First-principles data

crystal & space group & case & functional & remark & result \\
\hline
HfO2 & Pca21 & N on O's site, on the O site with 3 Hf neighbours at a mean 2.10 Å, net spin 1 μB at charge +2 and 0 μB at charge +1, in a metastable form at charge +2 & hybrid DFT (HSE06) & such energies were too low in their lab check & classical (Franck-Condon) emission energy for radiative electron capture at charge +2 3.12 eV; E$_{abs}$ for electron photoemission to the conduction band from q = +1 (vertical) 5.91 eV; vertical transition energy for radiative hole capture, initial charge state +1 0.18 eV; vertical photoionization energy for hole emission from charge state +2 2.97 eV \\
monoclinic Ga$_{2}$O$_{3}$ & - & O$_\text{i}$ defect, N↑ − N↓ equivalent to 1 μB at q = +1 and 0 μB at q = 0 & DD-r²SCAN & the host also self-traps holes; such values missed their lab check & vertical transition energy for radiative hole capture, initial charge state 0 0.51 eV; vertical photoionization energy for hole emission from charge state +1 3.96 eV \\
C & Fd-3m & Be on C's site next to O on C's site, net spin 0 μB at charge 0 and 1 μB at charge -1 & hybrid DFT (HSE06) & such energies were too low in their lab check & classical (Franck-Condon) emission energy for radiative electron capture at charge 0 1.68 eV; E$_{abs}$ for electron photoemission to the conduction band from q = -1 (vertical) 3.75 eV; vertical transition energy for radiative hole capture, initial charge state -1 1.55 eV; vertical photoionization energy for hole emission from charge state 0 3.61 eV \\
4H-SiC & P63mc & Sc on Si's site next to vanadium (V, which isn't a vacancy) on Si's site, on the quasi-cubic site of Si and the quasi-cubic site of Si, net spin 0 μB at charge 0 and 1 μB at charge -1, in a metastable form at charge 0 & hybrid DFT (HSE06) & such energies were too low in their lab check & classical (Franck-Condon) emission energy for radiative electron capture at charge 0 1.20 eV; E$_{abs}$ for electron photoemission to the conduction band from q = -1 (vertical) 1.92 eV; vertical transition energy for radiative hole capture, initial charge state -1 1.22 eV; vertical photoionization energy for hole emission from charge state 0 1.94 eV \\
HfZrO4 & Pc & Sc on Hf's site next to a vacancy of O, on the O site with 2 Hf + 2 Zr neighbours at a mean 2.19 Å, net spin 1 μB at charge 0 and 0 μB at charge -1, in a metastable form at charge 0 & HISS & the host also self-traps holes; such values missed their lab check & vertical transition energy for radiative hole capture, initial charge state -1 3.75 eV; vertical photoionization energy for hole emission from charge state 0 5.73 eV \\
α-quartz SiO$_{2}$ & P3$_{2}$21 & Al$_\text{Si}$-As$_\text{Si}$ complex, N↑ − N↓ equivalent to 1 μB at q = -1 and 0 μB at q = -2 & DFT (r2SCAN) & one charge is never the lowest (negative U); the pair isn't bound at some charges; such energies were too low in their lab check & classical (Franck-Condon) emission energy for radiative electron capture at charge -1 0.31 eV; E$_{abs}$ for electron photoemission to the conduction band from q = -2 (vertical) 3.59 eV; vertical transition energy for radiative hole capture, initial charge state -2 3.02 eV; vertical photoionization energy for hole emission from charge state -1 6.30 eV \\